Formula & Space group & Theory & Remark & Transverse speed of sound in a polycrystal [km/s] & Elastic Debye temperature [K] \\
\hline
LuPdAu₃ & Cm & PET-OMat-S (machine-learned potential) & - & 1.588 & 201.5 \\
Ag₂Au₂Sn & Cm & PBEsol & - & 1.349 & 173.8 \\
Ca₃Hg₂As₃P & Cm & PET-OMAD-S (machine-learned potential) & - & 2.130 & 249.3 \\
CdHg₃S₂TeSe & Amm2 & PBEsol & - & 1.392 & 153.4 \\
Sn₃Ge₃Se₂S₂Te₂ & Cm & PET-OMat-S (machine-learned potential) & - & 1.650 & 182.7 \\
KNaLiRhH₆ & F4̄3m & PBEsol & - & 2.971 & 447.4 \\
Co₂IrCu₃Al₃ & Fmm2 & PET-OMat-S (machine-learned potential) & - & 2.843 & 408.1 \\
Rh4Ni3PtGe4 & P-43m & r²SCAN & - & 2.408 & 329.0 \\
V₁₆AlIn & C2/m & PET-MAD-S 1.6 (machine-learned potential) & - & 2.581 & 358.9 \\
Mg₂FeGa₃ & P6₃/mmc & PBEsol & - & 2.835 & 374.9 \\
K₄As₃PH₄ & P1 & PET-MAD-S 1.6 (machine-learned potential) & - & 1.560 & 172.7 \\
Sr₃CaCu₂Sb₂ & P4̄m2 & PBEsol & - & 2.182 & 237.4 \\
Pb₃GeO₈ & P2 & PBEsol & - & 2.263 & 325.9 \\
MgZnAl₄O₈ & Amm2 & rigid-ion Morse (force field) & - & 4.902 & 799.7 \\
MnRu₃Ir₂ & P2/m & PET-OMat-S (machine-learned potential) & - & 3.454 & 474.2 \\
CrFePd₃Pt₃ & Amm2 & MACE-MPA-0 (machine-learned potential) & - & 2.501 & 337.9 \\
Fe₄Co₃Pd & I4/mmm & r²SCAN & doubtful: it relaxed to a cell whose proportions differ from the given one's by over 8% & 2.891 & 420.2 \\
Fe₂Ni₃Cu & P4/mmm & PBEsol & - & 3.206 & 482.8 \\
LaRhGa₄SiGe & P4mm & PET-OMat-S (machine-learned potential) & - & 2.273 & 282.9 \\
ScCuSnS₃ & Cmc2₁ & PBEsol & - & 2.723 & 333.0 \\
Al₅Ga₃Ge₄O₂₀ & P1 & MACE-MPA-0 (machine-learned potential) & - & 4.038 & 581.8 \\
Cs₃RbPd₂H₈ & P4̄ & SevenNet-l3i5 (machine-learned potential) & - & 1.032 & 118.2 \\
CdMg₂HgS₃Se & Amm2 & PET-OMat-S+D3(BJ) (machine-learned potential) & - & 1.846 & 212.9 \\
BaSrUNiO₆ & F4̄3m & PBEsol+U & - & 2.653 & 369.7 \\